DFT results

[HSE06] monoclinic Ba₂La₂SiGe₃ (space group Cm): density of states within about 0.4 eV of the Fermi level = 0.557 states/eV per atom, energy of mixing from BaLaSi2 and BaLaGe2 in the Cmcm structure = 3.666 meV/atom
[PBEsol] orthorhombic RuCo₅Al₆ (space group Cmmm): density of states within about 0.4 eV of the Fermi level = 0.364 states/eV per atom